compound; symmetry; system; functional; result
Au8In; I4/mmm; -0.75% uniaxial strain along [110]; DFT (PBEsol); calculated Eg 0.00 eV
CuCdGe2As4; I-4, No. 82; -1.2% biaxial strain in the (001) plane; DFT (r2SCAN); "energy difference ΔE with respect to the unstrained lattice 1.436 meV/atom; direction-averaged in-plane stress σip (positive for tension) -0.912 GPa"
ReSSe; Cm, No. 8; -; r²SCAN+D3(BJ); mean distance d_avg of the 6 nearest atoms from the Re site 2.466 Å
CCl2F2; Fdd2, No. 43; at 4 GPa; B1WC; calculated minimum direct band gap 7.308 eV